Calculated properties

| Crystal | Case | Functional | Remark | La segregation energy with respect to the middle of the slab (negative values favour segregation) [eV per La] |
|---|---|---|---|---|
| freestanding (111)-oriented monoclinic ZrO2 (P21/c) thin film with a thickness of 6 cation layers | Zr-site La doping in the outermost metal layer, 2 La and 1 vacant O site per 49 Å² of film, uncapped | r²SCAN+rVV10 | this method missed its lab check | -1.478 |
| freestanding anatase-phase (I41/amd) TiO2 nanosheet with (101) faces and 6 cation layers | 2×1 cell, bare, 1 La_Ti + 1 H_i per 39 Å² cell, dopants in the outermost cation layer | r²SCAN+rVV10 | this method missed its lab check | -1.555 |
| Pca2_1 HfO2 (111) slab in vacuum (6 cation layers) | polar axis c, with 1 × (OH⁻ added on the positive face and H⁺ added on the negative face), doped with 1 La for Hf and 1 interstitial H per 45 Å² cell, dopants in the outermost cation layer at the polarization's positive face | r²SCAN on r²SCAN+rVV10 geometries | the same calculation in r2SCAN+rVV10 missed its lab check; includes a lasting rearrangement of the host | -2.831 |
| Pca2_1 Hf0.5Zr0.5O2 (111) slab in vacuum (6 cation layers) | c-axis polar, Hf and Zr planes alternating, (1×2) cell, 2 OH⁻ adsorbed at the positive polar face and 2 H⁺ at the negative polar face, 2 La substituted for Hf and 1 O vacancy in each 91 Å² cell, dopants in the first cation layer of the negative polar face | LDA on r²SCAN+rVV10 geometries | the same calculation in r2SCAN+rVV10 missed its lab check; includes a lasting rearrangement of the host | -1.774 |